DFT results

* BaPdNiGa in R3m, (11-20) surface, 6.4 Å film: DFT-HSE06 calculated band gap 0.00 eV
* Ba3Ag4Sn2 in C2/m, #12: DFT-HSE06 (remark: doubtful: it includes the strain energy of another functional's geometry) formation energy per atom -0.39 eV/atom
* Ru4Zn2SnGe in P4/mmm, #123: DFT-HSE06 density of states within about 0.4 eV of the Fermi energy 0.700 states/eV per atom
* In8P5Sb3 in Cm, #8, neutral point defect Sb_P (site 1 of 5), 32-atom cell, chemical potentials of the pure elements: AM05 (remark: doubtful: it includes the strain energy of another functional's geometry) formation energy E_f 0.37 eV